First-principles data

Formula, Space group, System, Functional, Remark, Result
the reaction RuCp2* → Ru(Cp)* + (Cp)* on Ru(0001) precovered with 1.3 (Cp) per nm², -, 1.59 nm² cell, rev-vdW-DF2, DFT didn't follow the whole path, "Ru-C bond length in the transition state (breaking bond) 2.18 Å; imaginary frequency of the transition state (magnitude, rigid slab) 106 cm⁻¹; transition-state net Bader charge of the adsorbate -0.29 e; ΔZPE‡ (forward) -0.17 eV"
α-Al₂O₃, #167, "substitutional Fe impurity at the Al site, charge 0, spin 5/2, about C3 symmetry, nucleus: Al with 6 O at 1.85 to 1.98 Å, 3.47 Å from the atom with the most spin, mean of 3 alike", r2SCAN on HSE06 geometries, "the sign means little, as η is near 1", ²⁷Al CQ 2.15 MHz
reaction cod* + O* → cyclo[CCH2CH2CHCHCH2CH2CH]* + OH* on Rh(211), -, "cod: 1,5-cyclooctadiene", rev-vdW-DF2, not checked against measurements, reaction energy with each species adsorbed separately -0.33 eV
one Cl atom replacing one O atom in amorphous In-Ga-Zn oxide (In:Ga:Zn atomic ratio 1:2:1), -, "at an O site originally bonded to Ga at 1.85 Å, Zn at 1.94 Å, In at 2.27 Å", DD-PBE0, a learned potential made the glass; not checked against measurements; one site in one model, "incorporation energy of ½Cl₂ into the O vacancy (initial charge 0, final charge +1, Fermi energy at the CBM, negative if exothermic) -1.80 eV; incorporation energy of ½Cl₂ into the O vacancy (initial charge +2, final charge +1, Fermi energy at the CBM, negative if exothermic) -3.82 eV"
single W adatom on Mo(110) with Co in a quarter of its top layer, -, -, transition-state theory on r2SCAN+rVV10 with PBEsol's prefactor, not checked against measurements; the added element's arrangement is assumed, jump rate per path along the easiest diffusion direction at 25 °C 7.5e-06 s⁻¹; jump rate per path along the easiest diffusion direction at 100 °C 0.025 s⁻¹; jump rate per path along the easiest diffusion direction at 250 °C 250 s⁻¹; jump rate per path along the easiest diffusion direction at 400 °C 43000 s⁻¹
polar orthorhombic (Pca21) Hf0.5Zr0.5O2 with Ti on 3.12% of the cation sites, -, "stress-free, one quasi-random Zr16Hf15TiO64 cell, single domain, axis 1 the long one and 3 along the polarization as counted from fluorite", DFT-HSE06, not checked against measurements, elastic constant C11 330 GPa; elastic constant C22 402 GPa; elastic constant C33 396 GPa; elastic constant C23 123 GPa; elastic constant C13 86 GPa; elastic constant C12 120 GPa
dissociation of adsorbed C2 into 2 C adatoms on Co/Si-terminated CoSi(100), -, -, rev-vdW-DF2, the surface itself rearranges, "TS bond distance of the cleaving C–C bond 2.12 Å; imaginary frequency of the transition state (magnitude, rigid slab) 226 cm⁻¹; transition-state net Bader charge of the adsorbate -2.74 e; ΔZPE‡ (forward) -0.05 eV"
gas-phase dissociative electron attachment e⁻ + BCl(OMe) → B(OMe) + Cl⁻, -, -, PBE0-D3(BJ)//ωB97X-D3(BJ), not checked against measurements, 0 K thermochemical limit for the reaction -0.11 eV
the Σ17 (530)[001] symmetric tilt grain boundary in C11b MoSi2, -, -, PBEsol + Landauer transport, "the same calculation in r2SCAN missed its lab check on pure metals' clean boundaries; sensitive to the cell, as the crystal has few channels", "AR 9.42 fΩ m²; ⟨R⟩, average electron reflection probability 53.3 %; area-normalized Landauer conductance 0.05656 ×10¹⁵ S/m²"
"amorphous MoO3 with 4.1 OH per nm² (a model of molybdenum's native oxide) versus methylated amorphous SiO2 (a model of SiOCH), with 2.8 Si-CH3 and 1.4 OH per nm²", -, "initial uptake of tricarbonyl(2,3-dimethylbutadiene)ruthenium with no inhibitor, precursor at 10 Pa", transition-state theory on optB88-vdW//r2SCAN+rVV10 (no better than guessing on published processes), "r2SCAN+rVV10 missed its lab check on sticking probabilities; first steps on ideal surfaces, not a film's selectivity; one patch of a glass that a learned potential made; the limits are for a further step that takes 1 s or no time; the slab may have a lower form; this approach missed its lab check on selectivity; uptake on SiOCH may be too low; uptake on oxidised Mo is rough", lower limit of log10 of the uptake rate on oxidised Mo over that on SiOCH at 150 °C 5.9; lower limit of log10 of the uptake rate on oxidised Mo over that on SiOCH at 250 °C 5.0; lower limit of log10 of the uptake rate on oxidised Mo over that on SiOCH at 350 °C 4.4; upper limit of log10 of the uptake rate on oxidized Mo over that on SiOCH at 150 °C 8.8; upper limit of log10 of the uptake rate on oxidized Mo over that on SiOCH at 250 °C 9.2; upper limit of log10 of the uptake rate on oxidized Mo over that on SiOCH at 350 °C 8.9
reaction SiH2Cl2* → SiHCl2* + H* on Si-terminated CoSi2(111) precovered with 6.3 CH2CHCH2 per nm², -, 1.12 nm² cell, optB88-vdW//rev-vdW-DF2, "the same calculation in rev-vdW-DF2 missed its lab check on clean surfaces' barriers; the surface itself rearranges; an adsorbed state may be short-lived; the search may have missed a lower arrangement of the layer; the barrier may be too low, as DFT didn't follow the whole path; a lower path may have been missed", transition-state energy relative to the separately adsorbed products 0.60 eV
single gas-phase pair of neutral Ca and Sn atoms, -, "lowest electronic state found, head-on collision, by centre-of-mass energy", scalar-relativistic CCSD(T), not checked against measurements, internuclear separation at closest approach for E = 1000 eV 0.603 Å; internuclear separation at closest approach for E = 3000 eV 0.4107 Å